Computed values

Calculations on KLiAgVO4 (I-4, No. 82) with TASK (remark: doubtful) yield a reciprocal of the direction-averaged inverse hole effective mass of 4.596 m0. With GGA-PBEsol, we obtain for LaLuTa2N4O2 (Fmm2, No. 42) a reciprocal of the direction-averaged inverse hole effective mass of 0.401 m0 and a median optical transition energy of 4.352 eV. With SG4, we obtain for LiAgHgSnS3Te (P1, No. 1) (remark: doubtful) a reciprocal of the direction-averaged inverse hole effective mass of 0.237 m0. Calculations on CaAgAsO4 (I-4) with rMS-RPBEl yield a reciprocal of the direction-averaged inverse hole effective mass of 4.941 m0. Calculations on LiZnPO4 (I-4, No. 82) with GGA-PBEsol yield a reciprocal of the direction-averaged inverse hole effective mass of 2.752 m0, a Hill shear modulus of 28.38 GPa, a VRH Young's modulus of 74.57 GPa, an elastic constant C11 of 94.71 GPa and an elastic constant C12 of 41.46 GPa. With r²SCAN+D3(BJ), we obtain for a free-standing 2D crystal of WSSe (Pm, No. 6) (2 layers thick) a reciprocal of the direction-averaged inverse hole effective mass of 1.110 m0. Calculations on MoGaO3 (C2/c, No. 15) with r²SCAN+rVV10 (remark: not the ground state; doubtful) yield a reciprocal of the direction-averaged inverse hole effective mass of 4.612 m0. With r²SCAN, we obtain for MgCd2Te2Se (P1, No. 1) a reciprocal of the direction-averaged inverse hole effective mass of 0.342 m0 and a mixing energy relative to MgCd2Te3 and MgCd2Se3 in the Cc structure of 13.3 meV atom⁻¹. With TM, we obtain for Cs3TaO4 (I-42m) a reciprocal of the direction-averaged inverse hole effective mass of 2.845 m0. With r²SCAN, we obtain for a sheet of In6TeS2Se3 (Cm) (2 layers) a reciprocal of the direction-averaged inverse hole effective mass of 4.612 m0. With GGA-PBEsol, we obtain for Y3In3Se5S (Cm) a reciprocal of the direction-averaged inverse hole effective mass of 0.236 m0, a Hill shear modulus of 20.21 GPa, a VRH Young's modulus of 51.95 GPa, an ω_max(Γ) of the simulation cell of 232.4 1/cm, a mixing energy relative to YInSe2 and YInS2 in the R3m structure of 0.177 meV atom⁻¹ and a VRH Poisson's ratio of 0.285. With r²SCAN+D4, we obtain for B4As3P (P6_3mc, No. 186) a reciprocal of the direction-averaged inverse hole effective mass of 0.299 m0. Calculations on Ba6ScAl3O12 (Amm2, No. 38) with r²SCAN yield a reciprocal of the direction-averaged inverse hole effective mass of 1.545 m0. Calculations on K2MnH6 (Fm-3m, No. 225) with r²SCAN+SOC (remark: doubtful) yield a reciprocal of the direction-averaged inverse hole effective mass of 2.469 m0. Calculations on SrCaSO (I4_1md, No. 109) with vdW-DF-C09 yield a reciprocal of the direction-averaged inverse hole effective mass of 0.910 m0. Calculations on Na2LiBa3SbBi2 (Amm2, No. 38) with WC yield a reciprocal of the direction-averaged inverse hole effective mass of 0.158 m0 and a mixing energy relative to Na3Ba3SbBi2 and Li3Ba3SbBi2 in the P-62m structure of -1.424 meV atom⁻¹. Calculations on a free-standing 2D crystal of HfZr2TiS8 (Pm, No. 6) (2 layers thick) with rVV10 yield a reciprocal of the direction-averaged inverse hole effective mass of 0.254 m0. Calculations on TlHfS2Cl (P2_1/m, No. 11) with GGA-PBEsol (remark: doubtful) yield a reciprocal of the direction-averaged inverse hole effective mass of 1.060 m0. With WC, we obtain for CuInSTe (Cc, No. 9) (remark: doubtful: the gap is so narrow that the bands may be inverted) a reciprocal of the direction-averaged inverse hole effective mass of 0.212 m0. Calculations on Ag2CdSiSSe3 (Cm) with r²SCAN (remark: doubtful) yield a reciprocal of the direction-averaged inverse hole effective mass of 0.746 m0. Calculations on Cd2HgO3 (Cc) with r²SCAN+D3(BJ) (remark: doubtful) yield a reciprocal of the direction-averaged inverse hole effective mass of 1.175 m0. Calculations on ZrO2I2 (P-1) with r²SCAN+D3(BJ) yield a reciprocal of the direction-averaged inverse hole effective mass of 0.871 m0. With GGA-PBEsol, we obtain for InAl3P3Sb (Pm, No. 6) a reciprocal of the direction-averaged inverse hole effective mass of 0.234 m0, a Hill shear modulus of 35.98 GPa, a VRH Young's modulus of 92.19 GPa, an ω_max(Γ) of the simulation cell of 423.1 1/cm, a VRH Poisson's ratio of 0.281 and a H_V (empirical estimate) of 5.432 GPa. With r²SCAN, we obtain for BaAu2SiSe4 (I222, No. 23) a reciprocal of the direction-averaged inverse hole effective mass of 0.466 m0. With GGA-PBEsol, we obtain for Ba2Mg2AsPO (Cmcm, No. 63) (remark: doubtful: the gap is so narrow that the bands may be inverted) a reciprocal of the direction-averaged inverse hole effective mass of 0.429 m0. With GGA-PBEsol, we obtain for HgSiO3 (R-3c, No. 167) a reciprocal of the direction-averaged inverse hole effective mass of 2.311 m0, a Hill shear modulus of 109.5 GPa, a VRH Young's modulus of 284.5 GPa, an elastic constant C11 of 438.4 GPa, an elastic constant C12 of 171.6 GPa and an elastic constant C13 of 122.4 GPa. Calculations on La2Al2SiGeO10 (C2, No. 5) with r²SCAN (remark: doubtful) yield a reciprocal of the direction-averaged inverse hole effective mass of 3.299 m0. With r²SCAN, we obtain for Ag2SiTe3 (Cmc21) a reciprocal of the direction-averaged inverse hole effective mass of 0.514 m0. With mTASK, we obtain for BaCaZnN2 (I4mm) (remark: doubtful) a reciprocal of the direction-averaged inverse hole effective mass of 0.876 m0. With PBEsol+D3(BJ), we obtain for K2SCl4Br2 (I4/m, No. 87) a reciprocal of the direction-averaged inverse hole effective mass of 1.299 m0. With r²SCAN+D4, we obtain for Ba2AuO2Br (R-3m, No. 166) (remark: doubtful) a reciprocal of the direction-averaged inverse hole effective mass of 4.453 m0. Calculations on Zn4AsP7 (P1, No. 1) with GGA-PBEsol yield a reciprocal of the direction-averaged inverse hole effective mass of 0.419 m0, a median optical transition energy of 4.166 eV and a mixing energy relative to ZnP2 and ZnAs2 in the Pna21 structure of 10.51 meV atom⁻¹.